DFT results

1. Mo3Al (Pm-3n), Li on Al's site: optB86b-vdW on r2SCAN geometries (remark: not checked against measurements) solution energy (against bulk Li and bulk Al) 1.97 eV
2. RuTi (Pm-3m), Sn on the Ti site (Sn_Ti), rich limits set by the pure elements or spontaneous vacancies, ignoring other compounds: PBEsol on r2SCAN geometries (remark: not checked against measurements) solution energy (Ru-rich, Sn from bulk Sn) -0.62 eV, solution energy (Ti-rich, Sn from bulk Sn) 0.89 eV
3. interstitial Cd in amorphous Si3N4, charge 0, mean over cells' lowest sites: r2SCAN (remark: not checked against measurements; a learned potential made the glass; the guest binds to a flaw of the glass in some cells) solution energy (against bulk Cd) 1.15 eV, solution energy (against a free Cd atom) 0.08 eV
4. Al (Fm-3m), W on Al's site: PBEsol on r2SCAN geometries (remark: not checked against measurements) solution energy (against bulk W) -0.18 eV
5. HfB2 (P6/mmm), interstitial vanadium atom: PBEsol on r2SCAN geometries (remark: not checked against measurements; may not be converged with the cell's size; it pushes an atom of B off its site) solution energy (against bulk V) 11.12 eV
6. Ti2AlN (P63/mmc), Cr on the Al site (Cr_Al): r2SCAN (remark: not checked against measurements) solution energy (against bulk Cr and bulk Al) 1.46 eV
7. NiSi (Pnma), V on Si's site, rich limits set by the pure elements or spontaneous vacancies, ignoring other compounds: RPBE on r2SCAN geometries (remark: not checked against measurements) solution energy (Ni-rich, V from bulk V) 0.65 eV, solution energy (Si-rich, V from bulk V) 1.58 eV
8. TiSi (Pnma), Ag on the Si site (Ag_Si): optB86b-vdW on r2SCAN geometries (remark: not checked against measurements) solution energy (against bulk Ag and bulk Si) 2.42 eV
9. Mo3Si (Pm-3n), Au on the Mo site (Au_Mo): optB86b-vdW on r2SCAN geometries (remark: not checked against measurements) solution energy (against bulk Au and bulk Mo) 2.75 eV
10. NiSi2 (Fm-3m), C trapped at a vacancy of Ni, C next to 4 Si, including the vacancy's formation, C taken from diamond, removed Ni referred to the pure element: r2SCAN+rVV10 on rescaled r2SCAN geometries (remark: not checked against measurements) solution energy (without zero-point energy) 4.40 eV
11. Ti2N (P42/mnm), Ir on the Ti site (Ir_Ti): r2SCAN (remark: not checked against measurements) solution energy (against bulk Ir and bulk Ti) 2.34 eV
12. NbC (Fm-3m), N trapped at a vacancy of C, N next to 6 Nb, including the vacancy's formation, N taken from N2 gas, removed C referred to the pure element: r2SCAN+rVV10 on rescaled r2SCAN geometries (remark: not checked against measurements; the defect's cell may have distorted, which slightly raises its energy) solution energy (without zero-point energy) -1.13 eV, solution energy (with zero-point energy from r2SCAN) -1.13 eV
13. PtAl2 (Fm-3m), Mo on the Pt site (Mo_Pt), rich limits set by the pure elements or spontaneous vacancies, ignoring other compounds: PBEsol on r2SCAN geometries (remark: not checked against measurements) solution energy (Pt-rich, Mo from bulk Mo) 4.44 eV, solution energy (Al-rich, Mo from bulk Mo) 1.84 eV
14. interstitial Rh in amorphous LaAlO3, charge +2, Fermi level at mid-gap, mean over cells' lowest sites: HSE06 on r2SCAN geometries (remark: not checked against measurements; a learned potential made the glass) solution energy (against a free Rh atom) -2.66 eV
15. TaSi2 (P6222), B trapped at a vacancy of Ta, B next to 4 Si, including the vacancy's formation, B taken from B2H6 with release of H2, removed Ta referred to the pure element: r2SCAN (remark: not checked against measurements) solution energy (without zero-point energy) 4.39 eV, solution energy (with zero-point energy) 4.07 eV
16. interstitial Co in amorphous Zn2SiO4, charge +2, Fermi level at mid-gap, mean over cells' lowest sites: HSE06 on r2SCAN geometries (remark: not checked against measurements; a learned potential made the glass) solution energy (against a free Co atom) -5.35 eV